DFT results

| Compound | Symmetry | Case | Method | Remark | Theoretical bandgap [eV] |
|---|---|---|---|---|---|
| ordered Ba0.5Sr0.5Ni2 | Immm | - | HSE12s | - | 0.0 |
| ordered GaTe0.75Se0.25 | P3m1 | - | HISS+SOC | - | 1.2 |
| dicopper tin trisulfide (Cu2SnS3) | Imm2 | - | HISS | doubtful | 1.2 |
| copper monoxide (CuO) | P42/mmc | uniaxial [100] strain of -0.8% | rSCAN | - | 0.0 |
| AlAg2Y3 | P-3m1 | - | LAK | - | 0.0 |
| ordered Cd0.75Zn0.25Te | Amm2 | - | HSE06 | - | 1.5 |
| KRhSe2 | R-3m | - | DD-RSH-CAM | - | 1.9 |
| Be2CaPAs | I4mm | lattice parameters set to SrBe2PAs values | HSE06 | - | 1.4 |